normal Si-O bond in the near-interface region of the Si<sub>4</sub>O<sub>5</sub>N<sub>2</sub>/Si(001) stack, 1.4 Å into the amorphous Si4O5N2 from interface 1, total charge 0, reaction: among the atoms of Si-O + HF, a step that breaks F-H and forms Si-F and O-H / RPBE (remark: one path at one site in one model; a more direct path may be much lower; not checked against measurements) / forward reaction barrier 2.00 eV / activation energy for the reverse reaction, E<sub>a</sub>,r 0.97 eV
w-AlN, Mg<sub>Al</sub>–Ti<sub>Al</sub> complex, charge +1, spin 1/2, about Cs symmetry, nucleus: Al with 4 N at 1.89 Å, 2.87 Å from the atom with the most spin / r2SCAN on HSE06 geometries / ²⁷Al quadrupolar coupling constant 1.27 MHz / spin-up minus spin-down electron count in the atom's Voronoi cell -0.004 electrons
α-cristobalite SiO2(101) with 4.9 single silanols per nm², band of the Hf-O stretch of O bonded to Hf and In (mixed with the motion of the slab's own bonds; one mode per cell) at the reacting site after the step Hf-O-H* + InMe3 → Hf-O-InMe2* + CH4 (earlier: HfCl4 binds at O-H and loses Cl as HCl, then H2O replaces the grafted group's Cl with OH, releasing HCl (three times)), 1.6 nm² cell / rev-vdW-DF2 (remark: not checked against measurements; the product may have lower forms; less sure, as it couples to atoms that were held) / infrared intensity I<sub>⊥</sub> (per cell, field perpendicular to the surface plane) 41 km/mol
amorphous Ga-Zn oxide (Ga:Zn = 1:1), Zn atom (bonded to 4 O at 1.88 to 2.11 Å), defect-free, quenched sample 7 / LAK on r2SCAN geometries (remark: such values missed their lab check; a learned potential made the glass) / C_Q (e²qQ/h) of ⁶⁷Zn 23.1 MHz